- MnAl2As3 [R3m]: r2SCAN maximum magnetic moment on an individual atom 4.03 μ_B, μ0M 0.36 T, Fermi-level spin polarization magnitude 100 %, energetic preference for ferromagnetism over the lowest-lying alternative ordering 10 meV per magnetic atom